A Hf atom (in C2H6HfN; bonded to N, and to 4 O of the surface) of the adsorbed product of the step O-H* + (O)2Hf(NMe2)2* → (O)3Hf(NMe2)* + HNMe2 (earlier: Hf(NMe2)4 binds at O-H and loses NMe2 as HNMe2, then the grafted group loses NMe2 as HNMe2 to another O-H) on hydroxylated (001) face of monoclinic-phase HfO2 bearing 7.6 bridging OH groups per square nanometer (adsorption density 0.95 nm⁻²) was studied in r2SCAN ΔSCF on r2SCAN+rVV10 geometries (remark: not checked against measurements; the product may have lower forms; less sure for a transition metal in a compound), where its Hf 4f7/2 CLS (reference: Hf bonded to 4 N in gas-phase TDMAHf) equals 0.24 eV, its initial-state Hf 4f7/2 binding-energy shift with respect to Hf bonded to 4 N in the gas-phase Hf(NMe2)4 molecule equals 0.93 eV and its final-state (screening) contribution to the Hf 4f7/2 core-level shift relative to Hf bonded to 4 N in gaseous Hf(NMe2)4 equals -0.69 eV.